First-principles data

r2SCAN+rVV10 predicts that a slab model of the monoclinic Hf0.5Zr0.5O2 (110) surface (P21/c, free-standing, 8 cation layers) (planes occupied alternately by Hf and Zr, each termination modified by 1 × (2 N instead of 3 O) in a 38 Å² cell) (remark: not checked against measurements) has a mean cation Bader charge in cation layer 7 (counted from the face with the higher vacuum level) of 2.54 e and a mean cation Bader charge in cation layer 8 (counted from the face with the higher vacuum level) of 2.47 e. DD-PBE0 on HSE06 geometries gives a nitrogen dopant on an oxygen site next to a titanium dopant on an indium site in c-In2O3 (charge +1, spin 1/2, on the In site with 6 O at a mean 2.19 Å, about C1 symmetry, nucleus: In with 6 O at 2.11 to 2.27 Å, 4.18 Å from the atom with the most spin) (remark: this charge is never the stable one) a quadrupole coupling eQVzz/h of ¹¹⁵In of 139 MHz and a net spin on the atom (in its Voronoi cell) of 0.000 electrons. RPBE//rev-vdW-DF2 gives the dissociation of adsorbed N2O into adsorbed NO and N on CH2CHCH2-precovered Ir(111) (2.9 CH2CHCH2 per nm²) (supercell area of 1.03 nm²) (remark: the barrier may be far too high, as the path may not begin at the reactant's lowest pose; the reactant is unbound in this method, so this means little) an activation barrier from the adsorbed reactant of 0.87 eV. HSE06 on r2SCAN geometries gives an In atom (bonded to 5 O at 2.08 to 2.19 Å) in amorphous InGaZnO_x (In/Ga/Zn molar ratio 1/2/1) (defect-free quenched configuration #5) (remark: such values missed their lab check, which had only other elements; a learned potential made the glass) a quadrupole coupling C_Q of ¹¹⁵In of 288 MHz. DFT-r2SCAN predicts that a cadmium dopant on an aluminum site in cubic Al3Sc [#221] has a Bader charge of Cd of -0.93 e, a magnetic moment of Cd of 0 μB, a shortest Cd-Al distance of 2.91 Å and a shortest Cd-Sc distance of 2.94 Å. HSE06 ΔSCF on r2SCAN+rVV10 geometries gives a C atom (in C3H9Si; bonded to 3 H and Si; C-Si 1.88 Å) of reacted SiHMe3 (split into C3H9Si (on Hf and O) and H (on Hf)) on clean m-HfO2(001) (0.95 nm⁻² coverage) (remark: its lab check passed, but had no case like this; the surface is metastable, as it has a lower form; other products may be lower) a core-level C 1s binding energy (from the vacuum level of the adsorbate-free surface, calibrated to one measured line) of 290.01 eV. HSE06 on r2SCAN geometries predicts that an O atom (bonded to 3 Ga at 1.87 to 1.88 Å) in amorphous In-Ga mixed oxide with a molar In-to-Ga ratio of 1:5 (defect-free quenched configuration #4) (remark: such values missed their lab check; a learned potential made the glass) has a quadrupole coupling C_Q of ¹⁷O of 6.74 MHz. r2SCAN+rVV10 gives (001)-oriented polar orthorhombic ZrO2 (space group Pca2_1) between short-circuited nitrogen-terminated TiN(111) electrodes (8 cation monolayers, rocksalt TiN epitaxially strained to the ferroelectric, atomically sharp interfaces, monodomain, P referenced to the Fm-3m fluorite phase) (remark: not checked against measurements; an electrode reconstructed) an out-of-plane zero-field polarization of the structure in the film's middle (counted from cubic fluorite) of 71.7 μC/cm², an electric displacement field in the film's middle of 76.1 μC/cm² and an out-of-plane strain in the film's middle (relative to the bulk at the same in-plane lattice) of -0.9 %. DD-PBE0 on HSE06 geometries predicts that Au on Ga's site in zinc-blende GaP [F-43m] (charge +1, spin 3/2, about Td symmetry, nucleus: Ga with 4 P at 2.35 to 2.37 Å, 3.85 Å from the atom with the most spin, mean of 12 alike) (remark: the ground state is unsure) has a net spin on the atom (in its Voronoi cell) of 0.016 electrons. DFT-HSE06 gives a Si atom (bonded to 3 O at 1.62 to 1.64 Å and 1 Si at 2.39 Å; 1.7 Å from the defect's centre; 4.3 Å into the amorphous SiO2 from the interface at the N face (000-1) of GaN) at an O vacancy (charge 0; 2.7 Å into the amorphous SiO2 from the interface at the N face (000-1) of GaN) in a stack of polar-oriented GaN with SiO2 overlayers (remark: one small model of the interface) an intrinsic-atomic-orbital (IAO) charge of Si (ground state) of 1.43 e. DFT-r2SCAN gives Ti solute atom at the Σ9 (114) symmetric tilt grain boundary about the [1-10] axis in body-centred cubic W (on the W site under the strongest compression, 1 solute/0.85 nm²) (remark: this method missed its lab check) a segregation energy from a substitutional site in bulk W (negative if bound) of 0.45 eV. r2SCAN+rVV10 predicts that InMe3 adsorbed on fluorinated hexagonal La2O3(0001), with 15.0 F per nm² (0.83 intact molecules per nm²) (remark: one of several forms of this termination; the surface is metastable, as it has a lower form) has a shortest bond from adsorbate C to surface La of 3.14 Å, a shortest bond from adsorbate In to surface F of 2.27 Å and a largest change in In-C bond length on adsorption of 0.030 Å. DFT-HSE06 gives a missing nitrogen atom next to the hydrogen interstitial in beta-N4Si3 (nitrogen site having 3 silicon neighbours, mean distance 1.73 Å, excess of spin-up over spin-down worth 0 μB at charge 0 and 1 μB at charge -1, charge -1 relaxed to a metastable form) (remark: one charge is never the lowest (negative U); such barriers missed their lab check, and real ones can be far lower) a Marcus capture barrier (electron capture at charge 0) of 0.01 eV. DFT-r2SCAN gives the recoil ejection of Al2Cl5 from the surface of hydroxylated α-Al2O3(0001), with 15.3 bridging OH per nm², then modified (OH replaced by Cl: 15.3 per nm²) (kick along the outward normal to the group Al2Cl5 as a whole, which has 2 Al-Cl bonds to the surface and whose Al lies 1.71 Å below the highest atom, 1.37 nm² cell at 0 K) a mean length of its Al-Cl bonds to the surface (before the kick) of 2.30 Å, a mean Al-Cl bond length within the group (before the kick) of 2.20 Å, a total Bader charge of the group (before the kick) of 0.80 e, a Bader charge of the kicked Al (before the kick) of 2.39 e and a mean Bader charge of the Cl bonded to it (before the kick) of -0.81 e. DFT-r2SCAN predicts that In at the Σ17 (530)[001] symmetric tilt grain boundary in bcc Mo (one solute atom per 0.87 nm²) (remark: not checked against measurements) has a free-surface segregation energy from a substitutional site in bulk Mo (negative if bound) (solute left where the cleavage finds it) of -2.11 eV. rev-vdW-DF2 gives the band of the Si-O stretch of OH bonded to Si (mixed with the motion of the slab's own bonds; the higher in wavenumber of 2 such; 2 modes per cell) at the reacting site after the step O-HfCl3* + H2O → O-HfCl2(OH)* + HCl (earlier: HfCl4 binds at O-H and loses Cl as HCl) on α-cristobalite SiO2(101) surface with 4.9 single silanol groups per nm² (1.6 nm² surface cell) (remark: such values missed their lab check in r2SCAN+rVV10; the product may have lower forms) a harmonic wavenumber (intensity-weighted mean) of 966 cm-1. r2SCAN-D4/SMD//B3LYP-D4 predicts that Si–N bond cleavage in Si(NH2)2(OH)-NH2 (a silicon nitride cluster model) by HF2⁻ with NH4⁺ in aqueous solution (extra explicit H2O: 3, etchant: 1 mol/L, preassociated, mechanism: associative) (remark: this method missed its lab check) has a Gibbs energy of the reactant complex relative to the separated reactants (25 °C) of -15.1 kJ/mol, a Gibbs energy of the first transition state relative to the separated reactants (Si-F forms, 25 °C) of 9.0 kJ/mol, a Gibbs energy of the intermediate relative to the separated reactants (adduct, 25 °C) of -46.0 kJ/mol, a Gibbs energy of the second transition state relative to the separated reactants (Si-N breaks, 25 °C) of -24.3 kJ/mol and a Gibbs energy of the product complex relative to the separated reactants (25 °C) of -111.2 kJ/mol. r2SCAN + transition-state theory with a kT/h prefactor gives V_O near the a-Al2O3/a-SiO2 interface (2.1 Å into the amorphous Al2O3 from interface 1, total charge +2, reaction: H in the O vacancy + H on a nearby anion → the vacancy + H2) (remark: one path at one site in one model; an end point may not be fully relaxed; may include a change elsewhere in the stack; not checked against measurements) a log10 of the zero-point-corrected reverse rate per second (at 125 °C) of -0.2 and a log10 of the zero-point-corrected reverse rate per second (at 400 °C) of 5.4. ωB97X-D3(BJ) predicts that the reactant complex (RC) for TaBr5 + HN(CH3)2 → Ta(N(CH3)2)Br4 + HBr (protolysis, gas phase) (S = 0) has a H-Br distance (bond that the reaction forms) of 2.81 Å and a H-Br Mayer bond order (bond that the reaction forms) of 0.00. a collision-limit estimate on PBE0-D3(BJ) gives the gas-phase reaction MgCp(OSiMe3) → MgCp + OSiMe3 (remark: not checked against measurements) a log10 of an upper bound on the high-pressure rate constant in s⁻¹ (200 °C) of -32.5, a log10 of an upper bound on the high-pressure rate constant in s⁻¹ (300 °C) of -23.6 and a log10 of an upper bound on the high-pressure rate constant in s⁻¹ (400 °C) of -17.3. DFT-HSE06 predicts that La on Zr's site in ZrSiO4 [I41/amd] (net spin 1 μB at charge 0 and 0 μB at charge -1) (remark: depends on the cell's size; such values missed their lab check) has a relaxation energy (charge 0, from the geometry of charge -1) of 0.62 eV, a Huang Rhys factor (charge 0, from the geometry of charge -1) of 14, an effective phonon energy (charge 0, along the 0/-1 configuration coordinate) of 30 meV and an effective phonon energy (charge -1, along the 0/-1 configuration coordinate) of 35 meV. DFT-r2SCAN gives a Ga atom (bonded to 4 O; 3.29 Å from the defect) at an O vacancy (charge +2; the missing O was bonded to 2 In and 2 Ga; nearest metals Ga at 2.2 Å, In at 2.4 Å, In at 2.5 Å, Ga at 3.0 Å and Ga at 3.3 Å) in amorphous InGaZnO_x (In/Ga/Zn molar ratio 2/3/1) (remark: not checked against measurements; a learned potential made the glass; without the cell's charged background, about 0.2 eV higher per unit of positive charge; with the core hole its sign may differ) an initial-state Ga 1s binding-energy shift (relative to its element's mean in the defect-free film) of 0.01 eV and an initial-state Ga 1s binding-energy shift (relative to the same atom without the defect) of 0.09 eV. harmonic transition-state theory on rev-vdW-DF2 gives the reaction Ru(cymene)(chd)* → Ru(cymene)* + chd* on Ru(10-15) precovered with 5.9 CO per nm² (1.69 nm² cell, chd: 1,3-cyclohexadiene, cymene: p-cymene) (remark: this method missed its lab check on clean surfaces' barriers; any barrier to entering the layer is left out; may be too fast, as any rise to the separated fragments isn't counted) a log10 of the reaction probability per collision from the gas (300 °C, if the layer doesn't block it) of 0.0. DFT-HSE06 gives a vanadium dopant on a hafnium site in hafnon (HfO4Si) (charge -2, spin 3/2, about C2v symmetry, nucleus: V with 6 O at 2.12 to 2.22 Å, part of the defect and with the most spin) (remark: transition-metal guests' couplings missed their lab check; the orbital term is left out, and may be large) an isotropic ⁵¹V hyperfine coupling a of -156 MHz and an axial ⁵¹V hyperfine coupling b (A∥ = a + 2b) of -4.35 MHz. r2SCAN + T-matrix predicts that a cobalt dopant on a silicon site in zinc-blende GeSi (ordered approximant, zero net defect charge, unpaired electrons: 1) (remark: not checked against measurements; leaves out scattering by the defect's spin or reorientation; rough, as its electronic state depends on the k-points; the real, disordered material conducts heat much less well) has a lowest resonant phonon-scattering frequency (sharp or broad, from the scattering phase shifts) of 1.9 THz. B3LYP-D4/C-PCM with no outer waters gives aqueous [Sn(NO3)(OH)(H2O)] (roughly pyramidal, with the ion at the apex, singlet, ligand bound by 2 O; ligand, in any protonation state: nitrate) a highest harmonic wavenumber of 3796 cm-1. r2SCAN on r2SCAN+rVV10 geometries predicts that one N2 molecule in amorphous SiOₓ with x = 1.5 (modelled as Si44O66) (at one cell's bottleneck, in a ring of 6 Si and 6 O atoms, centred 1.96 Å from the nearest atom of the undisturbed glass, closest contact N to O 2.44 Å) (remark: not checked against measurements; the glass is a bond-switching model) has a barrier to permeation (highest point of the easiest path through the glass, relative to the free gas) of 1.90 eV and a barrier to diffusion (highest point of the easiest path through the glass, relative to the lowest site) of 2.00 eV. HSE06 on r2SCAN geometries predicts that an O atom (neighbours Ga at 1.92 Å (which has 4 O), Ga at 1.93 Å (4 O), Zn at 1.94 Å (3 O); 2.93 Å from the defect) at an O vacancy holding one H (charge +1; as H on metal; the missing O was bonded to 1 Ga and 3 Zn; nearest metals Ga at 1.9 Å, Zn at 2.0 Å, Zn at 2.5 Å, Zn at 2.6 Å and Zn at 3.5 Å) in amorphous Ga-Zn mixed oxide with a molar Ga-to-Zn ratio of 1:2 (remark: such values missed their lab check; a learned potential made the glass) has a quadrupole coupling C_Q of ¹⁷O of 4.11 MHz and a field-gradient asymmetry η of 0.45. HSE06 on r2SCAN geometries gives an O atom (bonded to 2 In and 2 Zn at 2.01 to 2.19 Å) in amorphous In-Zn mixed oxide with a molar In-to-Zn ratio of 1:1 (defect-free quenched configuration #7) (remark: such values missed their lab check; a learned potential made the glass) a quadrupole coupling C_Q of ¹⁷O of 1.84 MHz. TASK on r2SCAN geometries predicts that O-site-doped In2O3 (Ia-3) with [Br]/([Br] + [O]) = 1.04% (4.8×10²⁰ cm⁻³) (periodically doped with neutral impurities, r2SCAN cell parameters from before doping, excluding SOC) (remark: not checked against measurements) has a shift of the valence band edge on doping (aligned at the host's cores) of -0.014 eV, a spectral weight kept by the valence band edge of 97 %, a share of the valence band edge on Br of 1.2 %, a shift of the conduction band edge on doping (aligned at the host's cores) of -0.034 eV, a spectral weight kept by the conduction band edge of 99 % and a share of the conduction band edge on Br of 0.5 %. r2SCAN+rVV10 gives the reaction F* + H* → HF(g) (recombinative desorption) at the two atoms of one dimer (Si-F and Si-H) on 2×1-reconstructed Si(001) with all other surface sites terminated by Cl (cell area 2.36 nm²) (remark: the saddle may be that of another motion) a zero-point correction to the activation barrier of 0.00 eV. DFT-r2SCAN gives an O atom (bonded to 3 In and 1 Zn; 3.77 Å from the defect) at an O vacancy (charge +2; the missing O was bonded to 1 In and 2 Zn; nearest metals Zn at 2.0 Å, Zn at 2.1 Å, In at 2.3 Å, Zn at 3.2 Å and In at 3.6 Å) in amorphous In-Zn mixed oxide with a molar In-to-Zn ratio of 5:1 (remark: such values missed their lab check; a learned potential made the glass) a quadrupole coupling C_Q of ¹⁷O of -1.01 MHz and a field-gradient asymmetry η of 0.29.